Calculated properties

With r²SCAN+rVV10, we obtain for Pca2₁ ZrO2 with 6.25% Gd on cation sites, compensated by vacancies on 1.56% of O sites (biaxially strained (-3%) (001) film, single Zr30Gd2O63 SQS, coherent polarization reversal through the tetragonal structure) (remark: this method missed its lab check; real films switch at far lower fields) an intrinsic switching field from the maximum slope of the energy path, forward of 9.9 MV/cm and an intrinsic coercive field from the maximum slope of the switching path, backward of 6.9 MV/cm.
Calculations on Pca2₁ HfO2 with 3.12% Ca on cation sites, compensated by vacancies on 1.56% of O sites (biaxially strained (+1%) (111) film, single Hf31CaO63 SQS, coherent polarization reversal through the tetragonal structure) with r²SCAN+rVV10 (remark: this method missed its lab check; the tetragonal structure is no minimum here, so the path may pass by others; real films switch at far lower fields) yield an intrinsic switching field from the maximum slope of the energy path, forward of 14.5 MV/cm and an intrinsic coercive field from the maximum slope of the switching path, backward of 12.1 MV/cm.
Calculations on Pca2₁ HfO2 with 37.5% Ce on the cation sites (no applied stress, one quasirandom Hf20Ce12O64 supercell, single-domain homogeneous reversal by way of the T phase (P4_2/nmc)) with r²SCAN+rVV10 (remark: this method missed its lab check; the polar phase is strongly distorted; real films switch at far lower fields) yield an intrinsic switching field from the maximum slope of the energy path, forward of 2.4 MV/cm and an intrinsic coercive field from the maximum slope of the switching path, backward of 3.1 MV/cm.
Calculations on Pca2₁ Hf0.5Zr0.5O2 with 6.25% Si on the cation sites ((111) thin film, in-plane biaxial strain -1%, one Hf15Zr15Si2O64 quasirandom supercell, homogeneous ferroelectric switching along the Pbcm path in which O²⁻ penetrates the cation planes) with DFT (PBEsol) (remark: the same calculation in r2SCAN+rVV10 missed its lab check; real films switch at far lower fields) yield an intrinsic switching field from the maximum slope of the energy path, forward of 19.8 MV/cm and an intrinsic coercive field from the maximum slope of the switching path, backward of 21.7 MV/cm.
With r2SCAN meta-GGA, we obtain for polar orthorhombic (Pca21) Hf0.5Zr0.5O2 with La on 6.25% of the cation sites and compensating vacancies on 1.56% of the O sites ((111) film at -1% biaxial strain, one quasi-random Hf15Zr15La2O63 cell, uniform polarization reversal with the polar and spacer layers swapping roles) (remark: the same calculation in r2SCAN+rVV10 missed its lab check; real films switch at far lower fields) an intrinsic switching field from the maximum slope of the energy path, forward of 8.6 MV/cm and an intrinsic coercive field from the maximum slope of the switching path, backward of 5.2 MV/cm.
With DFT-LDA, we obtain for Pca2₁ Hf0.5Zr0.5O2 with 3.12% Ca on cation sites, compensated by vacancies on 1.56% of O sites ((111) thin film, in-plane biaxial strain +3%, one Zr16Hf15CaO63 quasirandom supercell, homogeneous ferroelectric switching along the Pbcm path in which O²⁻ penetrates the cation planes) (remark: the same calculation in r2SCAN+rVV10 missed its lab check; real films switch at far lower fields) an intrinsic switching field from the maximum slope of the energy path, forward of 18.9 MV/cm and an intrinsic coercive field from the maximum slope of the switching path, backward of 18.2 MV/cm.
Calculations on polar orthorhombic (Pca21) HfO2 with Si on 6.25% of the cation sites ((001) film at 0% biaxial strain, one quasi-random Hf30Si2O64 cell, uniform polarization reversal through the tetragonal structure) with DFT-LDA (remark: the same calculation in r2SCAN+rVV10 missed its lab check; the tetragonal structure is distorted; real films switch at far lower fields) yield an intrinsic switching field from the maximum slope of the energy path, forward of 13.5 MV/cm and an intrinsic coercive field from the maximum slope of the switching path, backward of 13.7 MV/cm.